Simulation summary

Q: What does LAK + Boltzmann transport with a constant relaxation time give for rock-salt LaTe (DFT-r2SCAN optimised crystal structure) (remark: the same calculation in r2SCAN missed its lab check on Hall coefficients for a constant mean free path; without dispersion, so weakly bound layers or chains may lie too far apart)?
A: The weak-field ordinary Hall coefficient at 295 K is -3.68 ×10⁻¹⁰ m³/C.